La3Cu2Al3 (space group P21/m), Zn substituting for Cu, 1 in 8; r2SCAN meta-GGA; density of states within about 0.4 eV of the Fermi level 0.681 states/eV per atom
δ′-niobium(III) nitride (space group P6_3/mmc); WC; density of states within about 0.4 eV of the Fermi level 0.219 states/eV per atom
As2Te5 (space group C2/m), neutral As(Te) center (2-fold site), 35-atom host supercell; rVV10; density of states within about 0.4 eV of the Fermi level 0.282 states/eV per atom
Ca2Ni4AlSi3 (space group P-4m2), neutral Si(Ni) center (site 1 of 3), 30-atom host supercell; r2SCAN meta-GGA; density of states within about 0.4 eV of the Fermi level 0.520 states/eV per atom
YPtPdIn (space group P6_3mc), neutral V(Pt) center, 32-atom host supercell; r2SCAN meta-GGA; density of states within about 0.4 eV of the Fermi level 0.511 states/eV per atom
Ag3Al5 (space group P-4m2), Cd substituting for Ag (next to 4 Ag and 8 Al), 1 in 12; AM05; density of states within about 0.4 eV of the Fermi level 0.370 states/eV per atom
Nb4Ru5Ir (space group P-1), neutral Ir(Nb) center (12-fold site), 30-atom host supercell; r2SCAN meta-GGA; density of states within about 0.4 eV of the Fermi level 0.647 states/eV per atom
CoNi3Al4 (space group C2/m); DFT (PBEsol); density of states within about 0.4 eV of the Fermi level 0.511 states/eV per atom; spin polarisation near the Fermi level -1.15 %; largest spin moment on one atom 0.339 μB
Ca2Pt3PdAl4 (space group P-4m2); HISS; density of states within about 0.4 eV of the Fermi level 0.360 states/eV per atom
NbWS3Se (space group P2_1/m); DFT-LDA; density of states within about 0.4 eV of the Fermi level 0.475 states/eV per atom
La2ScZrAs4 (space group P2/m), neutral V(La) center (site 1 of 2), 32-atom host supercell; BEEF-vdW; density of states within about 0.4 eV of the Fermi level 0.218 states/eV per atom
CoPd3 (space group C2/m); mBEEF; density of states within about 0.4 eV of the Fermi level 1.011 states/eV per atom; spin polarisation near the Fermi level -44.07 %; largest spin moment on one atom 2.141 μB; vs experiment: CoPd3 (phase not stated): ordered moment 1.92 μB (for Co, neutron diffraction)
CrWCN (space group P3m1), P(N) center, on 1 of 9 sublattice sites; rMS-RPBEl; density of states within about 0.4 eV of the Fermi level 0.504 states/eV per atom
ordered TaW0.5Mo2.5N4 (space group P3m1); optB88-vdW; density of states within about 0.4 eV of the Fermi level 0.370 states/eV per atom
V4InAlC2 (space group P-6m2); HSE06 hybrid DFT; density of states within about 0.4 eV of the Fermi level 0.443 states/eV per atom
InSnSb (space group R3m), Tl substituting for In (site 1 of 2), 1 in 8; r2SCAN meta-GGA; density of states within about 0.4 eV of the Fermi level 0.386 states/eV per atom